First-principles data

formula; symmetry; theory; result
Co3Pt; I4/mmm; PET-OMat-S (machine-learned potential); formation energy -0.06 eV/atom
W4NiGaS8; F-43m; GGA-PBEsol; "longitudinal speed of sound in a polycrystal 5.079 km/s; transverse speed of sound in a polycrystal 2.288 km/s; elastic Debye temperature 299.3 K"